## Ge7S6Se (R-3)
HSE06 results
calculated band gap: 0.46 eV